{"formula": "(011̄8)-oriented AlZnSbTe surface", "sg": "R3m", "xc": "r²SCAN", "E_surf [J m-2]": 0.49}
{"formula": "BaMg5Tl2", "sg": "Immm", "case": "(010) surface", "xc": "r²SCAN", "E_surf [J m-2]": 0.62}
{"formula": "SrMg5Si2", "sg": "Immm", "case": "(010) surface", "xc": "r²SCAN", "E_surf [J m-2]": 0.73}
{"formula": "(101̄7)-oriented ordered Bi₂Se₁.₅S₁.₅ surface", "sg": "R3m", "xc": "r2SCAN+rVV10", "E_surf [J m-2]": 0.50}
{"formula": "(0001)-oriented Bi₂SeS₂ surface", "sg": "R3̄m", "xc": "r2SCAN+D4", "E_surf [J m-2]": 0.12}
{"formula": "(101̄0)-oriented In₂CaP₂ surface", "sg": "P6₃/mmc", "xc": "r2SCAN+rVV10", "E_surf [J m-2]": 0.89}
{"formula": "(102)-oriented chalcopyrite magnesium silicon arsenide surface", "xc": "r2SCAN+rVV10", "E_surf [J m-2]": 0.87}
{"formula": "(111)-oriented FeSi-type ruthenium monosilicide surface", "sg": "P2₁3", "xc": "r²SCAN", "remark": "may be polar", "E_surf [J m-2]": 2.47}
{"formula": "Mg3Ga2Se6", "sg": "C2", "case": "(10-2) surface", "xc": "r²SCAN", "E_surf [J m-2]": 0.47}
{"formula": "(0001)-oriented Pb₃Y₅ surface", "sg": "P6₃/mcm", "xc": "r²SCAN", "E_surf [J m-2]": 0.97}
{"formula": "GaTi3N2", "sg": "P63/mmc", "case": "(10-12) surface", "xc": "r²SCAN", "E_surf [J m-2]": 1.97}
{"formula": "(010)-oriented Ga₂SrAs₂O₇ surface", "sg": "Pnma", "xc": "r²SCAN", "E_surf [J m-2]": 0.52}
{"formula": "(211)-oriented Heusler FeCo₂Si surface", "xc": "r²SCAN", "E_surf [J m-2]": 2.66}
{"formula": "MnNi3Ge2", "sg": "P21/m", "case": "(100) surface", "xc": "r²SCAN", "E_surf [J m-2]": 1.19}
{"formula": "(120)-oriented Fe₄PrB₄ surface", "sg": "P4₂/n", "xc": "r²SCAN", "E_surf [J m-2]": 2.15}
{"formula": "YZnGe", "sg": "P63/mmc", "case": "(10-13) surface", "xc": "r²SCAN", "E_surf [J m-2]": 1.31}